Computed values

Crystal; Method; Energy after the jump minus energy before [eV]; Migration energy [eV]
O jump along Si(0)-Si(2+)-O in SiO2/Si(001) interface model B (entry 33, Si-Si distance 2.37 Å, Si-O-Si angle 143°) at a strain of +5.6%; PET-MAD (a learned potential); 5.12; 5.12
B hopping along O-Si⁴⁺-O in amorphous SiO2, model B (around 1: Si-O-Si 117° and 130°) at +8.0% strain; PET-MAD (a learned potential); -0.644; 1.01